{"compound": "180° ferroelectric domain wall parallel to (100) in the polar orthorhombic (Pca2_1) phase of ZrO2", "system": "with the tetragonal pattern reversed and the polar layers in register, at -1% biaxial strain across the polar axis", "method": "r²SCAN+rVV10", "d_mean(Zr) inside a domain [Å]": 2.151, "⟨d(Zr)⟩ at the DW [Å]": 2.163, "mean bond length l_av of Zr at the top of the barrier to domain-wall motion [Å]": 2.153}
{"compound": "baddeleyite-type TiO2 with 3 Zr for Ti in 8 formula units", "system": "one quasi-random cell, stress-free, space group P1", "method": "r²SCAN+rVV10", "remark": "not checked against measurements; the baddeleyite-type cell's phonons weren't tested", "average Zr bond length [Å]": 2.114, "ECoN(Zr)": 6.6, "average Ti bond length [Å]": 1.979, "ECoN(Ti)": 5.8}
{"compound": "TiO2/ZrO2 superlattice (anatase structure, (100) orientation)", "system": "1 and 1 cation planes in turn, stress-free, space group P21/m", "method": "r²SCAN+rVV10", "remark": "not checked against measurements", "average Zr bond length [Å]": 2.076, "shortest Zr bond length [Å]": 2.033, "ECoN(Zr)": 5.8, "maximum displacement d_max of Zr from its ideal site [Å]": 0.22, "average Ti bond length [Å]": 1.946, "shortest Ti bond length [Å]": 1.841}
{"compound": "brookite-type TiO2 in which zirconium replaces 2 of the titanium atoms in 8 formula units", "system": "one quasi-random cell, stress-free, space group Pc", "method": "r²SCAN+rVV10", "remark": "not checked against measurements; the brookite cell's phonons weren't tested", "average Zr bond length [Å]": 2.076, "ECoN(Zr)": 5.9, "average Ti bond length [Å]": 1.944, "ECoN(Ti)": 5.6}